Simulation summary

DD-PBE0 on HSE06 geometries predicts that Fe_Si in 3C-silicon carbide (F-43m) (3C polytype, charge 0, spin 2, about C3v symmetry, nucleus: Si with 4 C at 1.86 to 1.89 Å, 3.09 Å from the atom with the most spin, mean of 6 alike) (remark: may be spin-contaminated; the isotropic part lacks core polarization) has an isotropic ²⁹Si hyperfine coupling a of -5.81 MHz and an axial ²⁹Si hyperfine coupling b (A∥ = a + 2b) of -0.81 MHz.
DD-PBE0 on HSE06 geometries gives a nearest-neighbor N_Si–S_Si pair in diamond cubic silicon (Fd-3m) (charge 0, spin 1/2, about C3v symmetry, nucleus: Si with 4 Si at 2.35 to 2.38 Å, 3.8 Å from the atom with the most spin, mean of 6 alike) (remark: the cell is far too small for this state; sensitive to the k-mesh; the isotropic part lacks core polarization) an isotropic ²⁹Si hyperfine coupling a of -14.2 MHz and an axial ²⁹Si hyperfine coupling b (A∥ = a + 2b) of -0.62 MHz.
DD-PBE0 on HSE06 geometries predicts that Hg_Si in zinc-blende SiGe (F-43m) (an ordered alloy, charge +1, spin 3/2, about Td symmetry, nucleus: Si with 4 Ge at 2.40 Å, 6.8 Å from the atom with the most spin, mean of 12 alike, the higher in isotropic coupling's size of 2 such) (remark: the ground state is unsure; probably depends on the cell's size; sensitive to the k-mesh; the isotropic part lacks core polarization) has an isotropic ²⁹Si hyperfine coupling a of 0.88 MHz and an axial ²⁹Si hyperfine coupling b (A∥ = a + 2b) of -0.20 MHz.
r²SCAN on HSE06 geometries gives N on O's site next to Zr on Si's site in alpha-quartz SiO2 (P3221) (charge +2, spin 1/2, about C1 symmetry, nucleus: Si with 4 O at 1.58 to 1.74 Å, 2.74 Å from the atom with the most spin) (remark: the isotropic part lacks core polarization) an isotropic ²⁹Si hyperfine coupling a of 6.47 MHz and an axial ²⁹Si hyperfine coupling b (A∥ = a + 2b) of -1.08 MHz.
DD-PBE0 on HSE06 geometries gives a nearest-neighbor Ge_Si–P_Si pair in beta-silicon nitride (P6_3/m) (charge 0, spin 1/2, about C1 symmetry, nucleus: Si with 4 N at 1.74 Å, 4.52 Å from the atom with the most spin) (remark: this charge is never the stable one; the isotropic part lacks core polarization) an isotropic ²⁹Si hyperfine coupling a of -16.3 MHz and an axial ²⁹Si hyperfine coupling b (A∥ = a + 2b) of -0.95 MHz.
r²SCAN on HSE06 geometries gives a nearest-neighbor N_O–O_N pair in disilicon dinitride oxide (Si2N2O) (Cmc2_1) (charge -1, spin 1/2, about C1 symmetry, nucleus: Si with 1 O at 1.61 Å and 2 N at 1.75 Å, with the most spin) (remark: this charge is never the stable one; the isotropic part lacks core polarization) an isotropic ²⁹Si hyperfine coupling a of -971 MHz and an axial ²⁹Si hyperfine coupling b (A∥ = a + 2b) of -59.0 MHz.
DD-PBE0 on HSE06 geometries gives P on Si's site next to a vacancy of O in ZrSiO4 (I41/amd) (charge 0, spin 1/2, about Cs symmetry, nucleus: Si with 4 O at 1.63 Å, 3.62 Å from the atom with the most spin) (remark: the isotropic part lacks core polarization) an isotropic ²⁹Si hyperfine coupling a of -28.8 MHz and an axial ²⁹Si hyperfine coupling b (A∥ = a + 2b) of -0.87 MHz.
DD-PBE0 on HSE06 geometries gives a nearest-neighbor B_Si–Si_Hf pair in zircon-type hafnium silicate (charge 0, spin 1/2, about C1 symmetry, nucleus: Si with 5 O at 1.68 to 1.86 Å, part of the defect, 1.68 Å from the atom with the most spin) (remark: a lower, rearranged state exists; the isotropic part lacks core polarization) an isotropic ²⁹Si hyperfine coupling a of 40.3 MHz and an axial ²⁹Si hyperfine coupling b (A∥ = a + 2b) of 0.96 MHz.
r²SCAN on HSE06 geometries predicts that a nearest-neighbor Si_Hf–Sr_Hf pair in HZO (HfZrO4) (Pc) (polar orthorhombic phase, Hf and Zr in alternate (001) planes, charge -1, spin 1/2, about C1 symmetry, nucleus: Si with 4 O at 1.66 to 1.68 Å, part of the defect, 3.02 Å from the atom with the most spin) (remark: this charge is never the stable one; the isotropic part lacks core polarization) has an isotropic ²⁹Si hyperfine coupling a of 15.8 MHz and an axial ²⁹Si hyperfine coupling b (A∥ = a + 2b) of -0.53 MHz.